First-principles data

| Crystal | Symmetry | System | Method | Remark | Result |
|---|---|---|---|---|---|
| a-InGaZnO₄ (6.9 OH/nm²) | - | band of the antisymmetric W-F stretch of F bonded to W (mixed with the Ga-O stretch of OH bonded to Ga and In; 2 modes per cell) at the reacting site after the step O-H* + O-WF5* → (O)2WF4* + HF (earlier: WF6 binds at O-H and loses F as HF), 1.2 nm² per periodic cell | r2SCAN+rVV10 | one small patch, and a learned potential made the glass; the product may have lower forms | mean length of the bonds involved in the stretch 1.919 Å; interatomic force constant along the bond axis, from the Cartesian Hessian 16.2 eV/Å²; relative weight of the specified vibration in the band 74 % |
| Ga3AlP4 | P-43m | B on Al's site, an ordered alloy, with the pure elements as reservoirs | r2SCAN with HSE06 band edges | not checked against measurements | formation energy (EF = Eg/2) 1.75 eV; stable charge state q at midgap EF 0.00 e |
| bare AlN(10-10) | - | etch step CCl4(g) → CCl3 (on 2 Al) + Cl (on 1 Al), where the CCl3 is held only through its Cl, with no bond from its C to the surface (CCl4 breaking its C-Cl bond), 0.93 nm² cell | HSE06-D3(BJ)//r2SCAN+rVV10 | not checked against measurements; a far lower form of the product probably exists | energy barrier for the reverse reaction 0.94 eV |
| gaseous TaO(OH)(OtBu)2 | - | name: bis(tert-butoxo)(hydroxo)oxotantalum | ωB97M-V//ωB97X-D3(BJ) | not checked against measurements; the ion is at best metastable | adiabatic electron affinity (anion is a weakly bound complex of fragments) -0.06 eV; VDE (fragmented anion, loosely held together) 3.44 eV |
| BHF adsorbed on the Rh (100) facet | - | - | r2SCAN+rVV10//rev-vdW-DF2 | the same calculation in rev-vdW-DF2 missed its lab check; some starts fell apart, so it may be short-lived | reaction energy to form it from the gases BH₃, HF and H₂ -2.60 eV |
| pristine Ta(110) | - | N atom (in C6H14NSi; bonded to 2 C and Si) of reacted SiH3(NiPr2) (split into C6H14NSi (on Ta) and 3 × H (on Ta)), 0.81 nm⁻² coverage | RPBE ΔSCF on r2SCAN+rVV10 geometries | its lab check passed, but had no case like this; other products may be lower | BE(N 1s) relative to the Fermi edge with single-line experimental calibration 397.56 eV |
| O vacancy with added NH near the interface of SiO2 on the polar faces of 4H-SiC (model 3) | - | depth 0.8 Å in a-SiO₂ from interface 1, on Si-face 4H-SiC (0001) | HSE06 | one site in one model; the passivant doesn't stay bonded at the defect; its rebonding leaves an atom further out short of a bond; this method missed its lab check | A_iso(14N) of the atom with the highest spin population, q = +1 22.6 MHz |
| rutile GeO2 (P42/mnm) with Sb on 6.25% of the Ge sites (2.2×10²¹ cm⁻³) | - | periodic array of neutral dopants, at the undoped r2SCAN lattice, no spin-orbit coupling | r2SCAN | not checked against measurements | doped-to-undoped band velocity ratio at the Fermi surface, corrected for supercell band folding 0.99; fraction of spectral weight remaining in the unfolded band at the Fermi surface (FS) 89 %; relative Sb weight in the band's Fermi-surface states 13 %; Fermi-surface band character from the original atom on the dopant site, before substitution 3.3 % |
| Cu | Fm-3m | cleavage through a sheet of Ir on Cu sites in the (100) plane, 3.92 Ir per nm² or 1 per 4 primitive cells of the plane, neutral cell, cut between atomic planes 1.79 Å apart | r2SCAN | - | cohesive stress at a rigid separation of 0.25 Å 20.6 GPa; cohesive stress at a rigid separation of 0.45 Å 26.2 GPa; cohesive stress at a rigid separation of 0.56 Å 26.8 GPa; cohesive stress at a rigid separation of 0.65 Å 26.4 GPa; cohesive stress at a rigid separation of 0.9 Å 22.7 GPa; cohesive stress at a rigid separation of 1.4 Å 13.8 GPa |
| Si(100)-(2×1), with one Cl on each dimer atom | - | C atom (in CH3; bonded to 3 H, and to Si of the surface) of reacted AlHMe2 (split into CH4AlCl (with Cl from the slab, on Cl) and CH3 (on Si)), coverage 0.85 per nm² | HSE06 ΔSCF on r2SCAN+rVV10 geometries | its lab check passed, but had no case like this; other products may be lower | binding energy Eb of the carbon 1s level with respect to the vacuum level of the surface without adsorbates (calibrated to one measured line) 289.07 eV |
| InAlP₂ (P-4m2) at a substitutional Be doping level of 1.4×10²¹/cm³ (12.5% of In positions) | - | chemically ordered alloy, periodic neutral impurities, r2SCAN lattice of the undoped host, spin-orbit coupling neglected | TASK on r2SCAN geometries | the same calculation in HSE06 missed its lab check; the band edge that is followed isn't the host's outermost in this method | calculated change in Eg with doping (host-like valence edge to host-like conduction edge) 0.018 eV |
| bixbyite-structure Y₂O₃(111) fluorinated to 3.1 F per nm² | - | reaction Y* + F* + Si(CH3)3(OCH3)(g) → Y(OCH3)* + SiF(CH3)3(g) at a top Y atom (originally bonded to 3 O and 3 F), 1.94 nm² slab cell | rev-vdW-DF2//r2SCAN+rVV10 | not checked against measurements | reaction energy of ligand uptake 0.00 eV |